DFT results

Hf₃C₂N (space group P3̄m1), (101̄0) face, 5.6-Å-thick slab
functional: HSE06
work function φ: 4.34 eV

Sc₄SbTe₃ (space group I4/mmm), (100) face, 5.8-Å-thick slab
functional: HSE06
theoretical E_gap: 0.00 eV

W₂AgYO₈ (space group C2/m), neutral W vacancy (VW) (6-fold site), supercell of 24 atoms
functional: optPBE-vdW
net magnetic moment of the simulation cell (spin only): 2 μ_B
largest local magnetic moment (spin contribution): 0.751 μ_B

ZnNi₂Mo, (110)-oriented film, thickness of about 7 Å, with substitution of the outermost Mo by Ti
functional: HSE06
DOS within ~0.2 eV of E_F: 0.536 states/eV per atom